DFT results

monoclinic RbSbCl2F2 in P2/c by r2SCAN+SOC → r2SCAN band gap with spin-orbit coupling 3.87 eV
Ra2AcSbO6 in R-3 by r2SCAN+SOC → r2SCAN band gap with spin-orbit coupling 4.09 eV
Bi2Te2BrCl in P3m1 by r2SCAN+SOC → r2SCAN band gap with spin-orbit coupling 0.54 eV
Ba3P3O10Cl in Pca21 by r2SCAN+SOC → r2SCAN band gap with spin-orbit coupling 6.02 eV